Q: What does r2SCAN meta-GGA give for a Mo substitutional on Ir (Mo_Ir) in B2 AlIr (dopant: Mo, 6.25%)?
A: The mean density of states in a window of roughly ±0.4 eV centred on EF is 0.222 states/eV per atom.